Computed values

crystal & space group & system & functional & cell length a [Å] & lattice constant b [Å] & c lattice constant [Å] & volumetric mass density [g cm⁻³] & avg. NN distance r_NN [Å] & distance from phosphorus to the closest atom in its first coordination shell [Å] \\
\hline
Al4P2AsSb & Amm2 & -0.75% biaxial strain in the (001) plane & DFT (r2SCAN) & 3.997 & 8.001 & 11.49 & 3.314 & 2.423 & 2.371 \\